MnP-type PtSi, +3.6% shear deformation between [100] and [001] by GGA-PBE => average DOS within approximately ±0.2 eV of the Fermi level 0.225 states/eV per atom